Simulation summary

ordered In0.6Ga0.4P in C2
functional: r²SCAN
theoretical widest gap near the Fermi level: 1.451 eV
theoretical gap between filled and empty levels: 1.451 eV